{"compound": "BeZnS2", "space_group": "#156", "system": "neutral point defect Be(Zn), (0001) biaxial strain ε = -3%, 36-atom cell, relative to the pure elements", "method": "GGA-PBE", "E_f [eV]": -0.9}
{"compound": "Cd2HgSSe2(100) surface", "space_group": "#44", "system": "thickness t = 8.5 Å", "method": "PBE+D3", "EA [eV]": 4.5}